{"compound": "SnGe", "space_group": "Imm2", "system": "(010) surface, 13.1 Å film, hydrogen-capped", "method": "PBE", "slab thickness between the outermost non-H nuclei [Å]": 10.98, "minimum pair distance r_min (H atoms omitted) [Å]": 2.482}
{"compound": "R8 Ge (11-20)", "space_group": "R-3", "system": "d_slab = 6.2 Å, hydrogen termination", "method": "PBEsol", "slab thickness between the outermost non-H nuclei [Å]": 4.901, "minimum pair distance r_min (H atoms omitted) [Å]": 2.424}
{"compound": "ordered Si0.5Ge0.5 (0001)", "space_group": "P-6m2", "system": "d_slab = 6.5 Å, hydrogen termination", "method": "r2SCAN", "slab thickness between the outermost non-H nuclei [Å]": 3.922, "minimum pair distance r_min (H atoms omitted) [Å]": 2.362}
{"compound": "ordered Ge0.25Si0.75 (11-20)", "space_group": "R3m", "system": "d_slab = 3.9 Å, hydrogen termination", "method": "r2SCAN", "slab thickness between the outermost non-H nuclei [Å]": 1.938, "minimum pair distance r_min (H atoms omitted) [Å]": 2.340}
{"compound": "3C-SiC (110)", "system": "d_slab = 9.2 Å, hydrogen termination", "method": "r2SCAN", "slab thickness between the outermost non-H nuclei [Å]": 7.690, "minimum pair distance r_min (H atoms omitted) [Å]": 1.868}
{"compound": "ordered Si0.5Sn0.5 (100)", "space_group": "Pmma", "system": "d_slab = 8.3 Å, hydrogen termination", "method": "LDA", "slab thickness between the outermost non-H nuclei [Å]": 6.391, "minimum pair distance r_min (H atoms omitted) [Å]": 2.327}
{"compound": "diamond cubic Si (001)", "system": "d_slab = 8.2 Å, hydrogen termination", "method": "PBEsol", "slab thickness between the outermost non-H nuclei [Å]": 6.731, "minimum pair distance r_min (H atoms omitted) [Å]": 2.338}
{"compound": "ordered Sn0.25Si0.25Ge0.5 (11-20)", "space_group": "R3m", "system": "d_slab = 6.3 Å, hydrogen termination", "method": "PBE", "slab thickness between the outermost non-H nuclei [Å]": 4.323, "minimum pair distance r_min (H atoms omitted) [Å]": 2.417}
{"compound": "Ge3 Si1 Sn2 (010)", "space_group": "Cm", "system": "d_slab = 6.3 Å, hydrogen termination", "method": "PBEsol", "slab thickness between the outermost non-H nuclei [Å]": 4.193, "minimum pair distance r_min (H atoms omitted) [Å]": 2.393}
{"compound": "alpha-Sn (111)", "space_group": "Fd-3m", "system": "d_slab = 18.8 Å, hydrogen termination", "method": "PBEsol", "slab thickness between the outermost non-H nuclei [Å]": 15.91, "minimum pair distance r_min (H atoms omitted) [Å]": 2.813}
{"compound": "ordered Ge0.75Si0.25 (10-10)", "space_group": "P63mc", "system": "d_slab = 10.2 Å, hydrogen termination", "method": "LDA", "slab thickness between the outermost non-H nuclei [Å]": 9.043, "minimum pair distance r_min (H atoms omitted) [Å]": 2.370}
{"compound": "ordered Sn0.25Si0.75 (100)", "space_group": "Pmma", "system": "d_slab = 6.0 Å, hydrogen termination", "method": "PBE", "slab thickness between the outermost non-H nuclei [Å]": 4.324, "minimum pair distance r_min (H atoms omitted) [Å]": 2.357}
{"compound": "lonsdaleite (C)", "space_group": "P63/mmc", "system": "(0001) surface, 10.4 Å film, hydrogen-capped", "method": "r2SCAN", "slab thickness between the outermost non-H nuclei [Å]": 8.817, "minimum pair distance r_min (H atoms omitted) [Å]": 1.527}
{"compound": "wurtzite GeC", "space_group": "P63mc", "system": "(10-10) surface, 14.1 Å film, hydrogen-capped", "method": "PBE", "slab thickness between the outermost non-H nuclei [Å]": 12.15, "minimum pair distance r_min (H atoms omitted) [Å]": 1.978}
{"compound": "Ge1 Si2 (100)", "space_group": "C2/m", "system": "d_slab = 11.7 Å, hydrogen termination", "method": "PBEsol", "slab thickness between the outermost non-H nuclei [Å]": 9.679, "minimum pair distance r_min (H atoms omitted) [Å]": 2.345}
{"compound": "ordered Si0.5Ge0.25Sn0.25 (11-20)", "space_group": "P3m1", "system": "d_slab = 4.1 Å, hydrogen termination", "method": "PBEsol", "slab thickness between the outermost non-H nuclei [Å]": 2.099, "minimum pair distance r_min (H atoms omitted) [Å]": 2.353}